First-principles data

Fe2NF (space group R-3m) was studied in PBEsol, where its volume equals 10.3 Å³/atom.